DFT results

We ran harmonic transition-state theory on optB88-vdW//rev-vdW-DF2 on the decomposition of surface-bound RuF5 to surface-bound RuF4 and F on Ru(0001) with 4.9 coadsorbed C2H5 per nm² (simulation cell of 1.02 nm² in the surface plane) (remark: the same calculation in rev-vdW-DF2 missed its lab check on clean surfaces' barriers; the layer has a lower arrangement that the search missed; the search may have missed a lower arrangement of the layer; any barrier to entering the layer is left out; may be too fast, as any rise to the separated fragments isn't counted; further bonds break past the saddle) and found that its decadic logarithm of the reactive sticking coefficient at 300 °C in the absence of blocking by the layer is 0.0.

When the formation of 2 NH₂* from N₂H₄* on Mo(321) at a precoverage of 3.0 (CH₃)₃CN nm⁻² (1.67 nm² of surface per periodic cell) is calculated with harmonic transition-state theory on r²SCAN+rVV10//rev-vdW-DF2 (remark: the same calculation in rev-vdW-DF2 missed its lab check on clean surfaces' barriers; the layer has a lower arrangement that the search missed; the layer rearranges into a higher form than its reference, and a lower one may exist; the search may have missed a lower arrangement of the layer; any barrier to entering the layer is left out), the decadic logarithm of the reactive sticking coefficient at 300 °C in the absence of blocking by the layer is 0.0.